Task: estimate the r²SCAN on r²SCAN+rVV10 geometries result for a slab model of the orthorhombic Pca21 ZrO2 (100) surface (free-standing, 6 cation layers) (polar axis c, 1×2 cell, bare, doped with 1 Ge for Zr per 51 Å² cell, dopants in the outermost cation layer) (remark: not checked against measurements).
Answer: Ge dissolution energy from rutile-phase GeO2, with monoclinic ZrO2 as by-product -0.445 eV per Ge and change in the vacuum level difference across the slab relative to the undoped slab (surface closer to the dopants minus surface farther away) -0.03 eV